DFT results

Crystal, Space group, System, Theory, E_f [eV]
In4PAs2Sb, "Pmm2, no. 25", "neutral Sb-on-P antisite (SbP), 32-atom supercell, elemental reference states", PBEsol, 0.40